Simulation summary

With optB86b-vdW, we obtain for the (110) surface of V2MoMn in Fm-3m (6.2 Å film) a total magnetic moment per atom of 0.16 μ_B/atom. With HSE06 hybrid DFT, we obtain for the (010) surface of Sc2Te3 in P2_1/m (8.1 Å film) a calculated E_g^dir of 1.786 eV. With r2SCAN meta-GGA, we obtain for a neutral sulfur monovacancy (3-fold site) in Ti4PdS8 in I-4m2 (26-atom cell, from the pure elements) a defect formation enthalpy ΔH_f of 2.26 eV. Calculations on the (10-10) surface of SrPd2In in P6_3/mmc (11.9 Å film) with HSE06 hybrid DFT (remark: doubtful: it includes the strain energy of another functional's geometry) yield an E_surf of 1.06 J m⁻². Calculations on the (110) surface of Sc2ZrZn in P4/mmm (4.5 Å film) with r2SCAN meta-GGA yield a calculated electronic band gap of 0.00 eV. Calculations on a neutral nitrogen monovacancy (site 2 of 2) in BaCuN in P-1 (36-atom cell, from the pure elements) with vdW-DF2 (remark: doubtful: it includes the strain energy of another functional's geometry) yield a defect formation enthalpy ΔH_f of 1.66 eV. With r2SCAN meta-GGA, we obtain for BaCo3NiO8 in R-3m a length of lattice vector a of 5.599 Å and a lattice constant c of 18.62 Å. With DFT-LDA, we obtain for N substituting for O (4-fold site) in CaCu2O3 in Pmmn (1 in 24) a near-Fermi-level density of states (DOS, window half-width ≈ 0.4 eV) of 0.285 states/eV per atom.